DFT results

| Compound | Case | Method | Effective coordination number of Hf | Mean bond length of Hf [Å] | Effective coordination number of Zr | Mean bond length of Zr [Å] | Effective coordination number of O | Mean bond length of O [Å] |
|---|---|---|---|---|---|---|---|---|
| non-polar orthorhombic (Pbcn) Hf0.5Zr0.5O2 | clamped to the polar phase's (001) plane at 0% biaxial strain, in its own lowest orientation, one quasi-random Hf16Zr16O64 cell | r²SCAN+rVV10 | 5.9 | 2.092 | 5.8 | 2.106 | 2.9 | 2.099 |